Computed values

We ran r²SCAN+rVV10 on Pa1 Pu3 Rb3 Se8 [#166] and found that its ΔE_f is -1.79 eV/atom.